We ran r²SCAN+rVV10 on HfCl₄ adsorbed on bare Ge(111), with adatoms and rest atoms (2×2) (molecularly adsorbed at 0.60 per nm²) and found that its shortest Hf(adsorbate)-Ge(surface) bond length is 2.95 Å and its largest Δr(Hf–Cl) upon adsorption is 0.046 Å.